Calculated properties

crystal & space group & system & method & result \\
\hline
ZnIr$_2$Se$_4$ & Fd$\bar{3}$m, #227 & temperature: 300 & HSE06 & c-axis κ$_l$ at T = 300 K obtained by solving the BTE at the HSE06 level 19.83 W m-1 K-1 \\
SrYMgFeO$_6$ & Pc, #7 & - & r2SCAN+U & computed E$_g$^dir 1.46 eV \\
Ru$_2$Be$_3$Ge & P4/mmm, #123 & - & PBEsol & net spin moment 0.00 μ_B/atom \\
WFeGe & F-43m & - & rev-vdW-DF2 & D$_{calc}$ 11.79 g/cm^3; decomposition energy (negative if stable) -35 meV per atom \\
NbVTe$_2$Cl$_6$O$_2$F$_8$ & Cm, #8 & - & r2SCAN+rVV10 & compression modulus 20 GPa \\
InAl$_2$Sb$_3$(010) slab & Amm2, #38 & - & r2SCAN+rVV10 & γ$_{surf}$ 0.63 J/m2 \\
Ba9La2Ti12O36 & Cm & - & r2SCAN & average volume per atom 12.9 Å³ per atom \\
KAuH$_3$ & Cmmm, #65 & - & r2SCAN+rVV10 & enthalpy of formation -0.18 eV per atom \\
TlOsOBr$_4$ & C2/m, #12 & - & r2SCAN+rVV10 & compression modulus 38 GPa \\
SrCaSn$_2$O$_6$ & Pmmn, #59 & - & HSE06 & net spin moment 0.00 μ_B/atom \\
Na$_2$CoF$_4$(021) slab & Pbam, #55 & - & r2SCAN & γ$_{surf}$ 0.67 J/m2 \\
Hf1 Nb1 O6 Sr2 & P2$_1$/c & - & r2SCAN+rVV10 & enthalpy of formation -3.40 eV per atom \\